Computed values

Formula	Case	Theory	Remark	Energy change on ligand uptake [eV]
α-AlF3(01-12) at its sixfold site	reaction Al* + F* + H2O(g) → Al(OH)* + HF(g) at a top Al atom (originally bonded to 6 F), 1.92 nm² cell	RPBE//r2SCAN+rVV10	not checked against measurements	0.18